a mean-field microkinetic model on rev-vdW-DF2 (worse than guessing on published processes) run on thermal ALD of NiAl on Al-terminated NiAl(100) from Ni(tmeda)Cl2, then AlH3(N(CH3)3), doses: 10 Pa for 2 s then 100 Pa for 10 s, with 5 s purges, tmeda: tetramethylethylenediamine (remark: this model missed its lab check; growth from the precursor alone may be false; the precursor already loosens a ligand as it lands; the model has no sink for the precursor's carbon, so any that stays limits growth; saturation is unsure, as dense layers rebuild the surface; by-products leave only because the model's crowding weakens their binding; unlimited, CVD-like growth from an endless supply of gas, off the film's composition; the amount may depend on the film's assumed reach) finished: net per-cycle Al growth at 300 °C = 1.1e+07 atoms/nm², net per-cycle Ni growth at 300 °C = 35 atoms/nm²
a mean-field microkinetic model on r2SCAN+rVV10//rev-vdW-DF2 (worse than guessing on published processes) run on thermal ALD of CuAl on Al/Cu-terminated η2-CuAl(001) (axes b < c < a) from [Cu(Me-amd)]2, then Al(CH3)3, doses: 10 Pa for 2 s then 100 Pa for 10 s, with 5 s purges, Me-amd: N,N'-dimethylacetamidinate (remark: this model missed its lab check; growth from the precursor alone may be false; the precursor already loosens a ligand as it lands; the model has no sink for the precursor's carbon, so any that stays limits growth; saturation is unsure, as dense layers rebuild the surface; self-limited growth, off the film's composition, with solid C favoured) finished: net per-cycle Al growth at 200 °C = 0.51 atoms/nm², net per-cycle Cu growth at 200 °C = 4.6 atoms/nm²
a mean-field microkinetic model on optB88-vdW//rev-vdW-DF2 (worse than guessing on published processes) run on thermal ALD of Ni2Al3 on Al-terminated Ni2Al3(10-11) using Ni(iPr-dad)2 followed by AlH(CH3)2, doses: 10 Pa for 2 s then 100 Pa for 10 s, with 5 s purges, iPr-dad: 1,4-diisopropyl-1,4-diazabutadiene (remark: this model missed its lab check; the precursor already loosens a ligand as it lands; the model has no sink for the precursor's carbon, so any that stays limits growth; the cycles deposit an excess of the co-reactant's metal, with solid AlN favoured; the co-reactant alone keeps depositing its own metal; not yet steady) finished: net per-cycle Al growth at 200 °C = 16000 atoms/nm², net per-cycle Ni growth at 200 °C = 0.00 atoms/nm²
a mean-field microkinetic model on rev-vdW-DF2 (worse than guessing on published processes) run on thermal ALD of CuAl2 on Al-terminated θ-CuAl2(001) from Cu(hfac)(cod), then AlI3, then H2, doses: 10 Pa for 2 s then 100 Pa for 10 s then 100 Pa for 10 s, with 5 s purges, cod: 1,5-cyclooctadiene, hfac: hexafluoroacetylacetonate (remark: this model missed its lab check; the precursor already loosens a ligand as it lands; the model has no sink for the precursor's carbon, so any that stays limits growth; saturation is unsure, as dense layers rebuild the surface; no growth of CuAl2, with solid C favoured; that may be false, as this functional puts deposition too far uphill) finished: net per-cycle Al growth at 100 °C = 0.00 atoms/nm², net per-cycle Cu growth at 100 °C = 0.00 atoms/nm²
a mean-field microkinetic model on r2SCAN+rVV10//rev-vdW-DF2 (worse than guessing on published processes) run on thermal (non-plasma) ALD of ZrAl3 on Al-terminated ZrAl3(110) with the D0₂₃ structure, using ZrBr4, AlCl3 and H2 in sequence, doses: 10 Pa for 2 s then 100 Pa for 10 s then 100 Pa for 10 s, with 5 s purges (remark: this model missed its lab check; no growth of ZrAl3, with solid ZrCl2 favoured; that may be false, as this functional puts deposition too far uphill) finished: net per-cycle Al growth at 200 °C = 0.00 atoms/nm², net per-cycle Zr growth at 200 °C = 0.00 atoms/nm²